Calculations on a neutral sulfur vacancy in HfSSe₃Ta (No. 156) (24-atom cell, μi = μi(pure element)) with DFT (LDA) (remark: doubtful: it includes the strain energy of another functional's geometry) yield a defect formation enthalpy ΔHf of 2.83 eV.
With vdW-DF, we obtain for a (112̄0)-oriented surface of AlAs₂B₃P₂ (No. 156) (slab thickness = 5.1 Å) (remark: doubtful: it includes the strain energy of another functional's geometry) a surface energy per unit area of 0.69 J m⁻².